{"compound": "a-InZnO (In:Zn = 2:1)", "system": "Zn atom (with a share of the trapped electrons; neighbours O at 1.95, 1.99 and 2.13 Å; nearest metal In at 2.60 Å; 3.48 Å from the defect) at interstitial H (charge -1; as a hydroxyl; nearest metals Zn at 2.4 Å, In at 2.8 Å, In at 2.9 Å, In at 3.0 Å and In at 3.1 Å)", "method": "HSE06 ΔSCF on r2SCAN geometries", "remark": "not checked against measurements; a learned potential made the glass; metals trap two of the electrons, and in HSE06 such forms are almost never as stable as charge +1; without the cell's charged background, about 0.2 eV higher per unit of positive charge", "Zn 2p BE shift vs. mean Zn BE of the defect-free film [eV]": 0.27}